Calculated properties

polar orthorhombic (Pca21) ZrO2 with In on 12.5% of the cation sites and compensating vacancies on 3.12% of the O sites, stress-free, one quasi-random Zr28In4O62 cell, lowest unconstrained path found for polarization reversal in 32 formula units | HSE06 on r²SCAN+rVV10 geometries | theoretical band gap (at the transition state): 5.19 eV
a-In-Zn-O (cation ratio In:Zn = 1:2), O atom (bonded to 1 In and 3 Zn at 1.94 to 2.31 Å), quenched sample no. 1, free of defects | LAK on r²SCAN geometries (remark: such values missed their lab check; a learned potential made the glass; the sign means little, as η is near 1) | ¹⁷O quadrupole coupling C_Q (eQV_zz/h): 1.89 MHz
amorphous Al₂O₃ surface bearing 7.2 OH groups per nm², H2 adsorbed on a full inhibitor layer of (diethylamino)trimethylsilane (bound by SiMe3(NEt2) + H* → SiC3H9* + C4H11N; 2.7 per nm²), lateral cell area 1.11 nm², under 10 Pa of gas | transition-state theory on rev-vdW-DF2//r²SCAN+rVV10 (remark: r2SCAN+rVV10 missed its lab check on layers' densities and losses; one patch of a glass that a learned potential made; the slab has a lower form) | log10(θ) at adsorption-desorption equilibrium for the intact molecule, 250 °C, reactions ignored: -8.0
Si, hafnium interstitial, total spin moment of 3 μB in the +1 charge state and 2 μB in the 0 charge state | r²SCAN (remark: the spin is unsure; such energies were too low in their lab check) | vertical transition energy for radiative electron capture, initial charge state +1: 0.16 eV | vertical defect-to-conduction-band transition energy, initial charge 0: 0.25 eV | vertical emission energy for recombination of a valence band hole with the defect in charge state 0: 0.52 eV | vertical photoionization energy for hole emission from charge state +1: 0.61 eV
reaction Ru(cymene)(chd)* + O* → Ru(cyclo[C(CH(CH2)(CH3))CHCHC(CH3)CHCH])(chd)* + OH* on Ru(10-15), chd: 1,3-cyclohexadiene, cymene: p-cymene | harmonic transition-state theory on optB88-vdW//rev-vdW-DF2 (remark: the same calculation in rev-vdW-DF2 missed its lab check on barriers; close to its periodic image, so may depend on the cell's size; the barrier may be far too high, as the path may not begin at the reactant's lowest pose) | log10 of the forward rate coefficient in s⁻¹ per surface site at 200 °C, for unit coverages of the reactants: -7.4 | log10 of the forward rate coefficient in s⁻¹ per surface site at 300 °C, for unit coverages of the reactants: -3.9 | log10 of the forward rate coefficient in s⁻¹ per surface site at 400 °C, for unit coverages of the reactants: -1.3 | log10 of the backward rate constant in site⁻¹ s⁻¹ at 300 °C and unit coverages: 0.9
a-In-Ga-O (cation ratio In:Ga = 1:5), metal atom (of those within 4 Å) whose 1s level changes most at an O vacancy (charge +2) | HSE06 ΔSCF on r²SCAN geometries (remark: not checked against measurements; a learned potential made the glass; some sites include a lasting rearrangement of the glass) | 1-sigma scatter of the Ga 2p core-electron binding energy shift (ΔCEBE) across 6 sites where the atom concerned is gallium: 0.29 eV
the gas-phase dissociative ionization e⁻ + CH2F → CH2⁺ + F + 2 e⁻ | r²SCAN-D4//ωB97X-D3(BJ) (remark: not checked against measurements) | thermochemical threshold at 0 K: 15.69 eV
CH₂CC on the Si-terminated (111) surface of NiSi₂ | optB88-vdW//rev-vdW-DF2 (remark: the same calculation in rev-vdW-DF2 missed its lab check) | E_f (vs. CH₄(g), H₂(g)): 4.50 eV